First-principles data

CaRhCu (Imma)
functional: r2SCAN
shear modulus: 42.5 GPa
Young's modulus: 113 GPa
Poisson ratio: 0.32
density: 6.74 g/cm³
hydrostatic bulk modulus: 105 GPa
universal anisotropy index: 0.38

AgAu2Te4 (I41/a)
functional: r2SCAN+rVV10
volume: 26.9 Å³ per atom

CH3OSCl (P21/c, #14)
functional: r2SCAN+rVV10
energy of formation: -0.43 eV per atom

Li4Be3(AsO4)3Cl (P-43n)
functional: r2SCAN
mean Bader charge (Li): 0.91 e
mean Bader charge (Be): 1.77 e
mean Bader charge (As): 2.87 e
mean Bader charge (O): -1.39 e
mean Bader charge (Cl): -0.89 e

Ce2SnO2 (I4/mmm, #139)
functional: r2SCAN
states at Fermi level with spin-orbit coupling: 0.47 per eV per atom

TiTaVIr (F-43m)
functional: r2SCAN
absorption of a small sphere in water (400 to 700 nm): 9.9 μm²/μm³
absorption of a small sphere in water (700 to 1350 nm): 3.6 μm²/μm³

CaYbI4 (C2/m, #12)
functional: r2SCAN+rVV10
electron mass within layers: 0.48 m_e
electron density of states mass: 2.0 m_e
effective density of conduction states at 300 K: 6.9e+19 per cm³
distance to the next conduction band: 0.03 eV
hole density of states mass: 38 m_e
effective density of valence states at 300 K: 5.9e+21 per cm³

C10H5FN2 (P-1, #2)
functional: r2SCAN+rVV10
bulk over shear modulus: 2.48
longitudinal sound speed: 3.71 km/s
transverse sound speed: 1.90 km/s
mean sound speed: 2.13 km/s
Debye temperature: 286 K
minimum lattice thermal conductivity: 0.85 W/(m K)

Ba3Te2Se (P-3m1, #164)
functional: HSE06
computed band gap: 2.34 eV

Hf2TiPtN (P4/mmm, #123)
functional: r2SCAN
states at the Fermi level per eV per atom of its element (Hf 5d): 0.37
states at the Fermi level per eV per atom of its element (Ti 3d): 1.05
states at the Fermi level per eV per atom of its element (Pt 5d): 0.19
states at the Fermi level per eV per atom of its element (N 2p): 0.033

Ni9Ga2Ge (P4/mmm)
functional: r2SCAN
unscreened plasma energy of free electrons: 2.87 eV
least unscreened plasma energy over polarisations: 2.66 eV
lowest plasmon: 18.14 eV
plasmonic quality −ε1/ε2 at 633 nm: 0.50
sunlight absorbed by an opaque piece: 32 %
daylight through a 10 nm film: 18 %

C17H16N2 (I41, #80)
functional: r2SCAN+rVV10 shifted to the HSE06 gap
refractive index at 589 nm (across c): 1.70
refractive index at 589 nm (along c): 1.91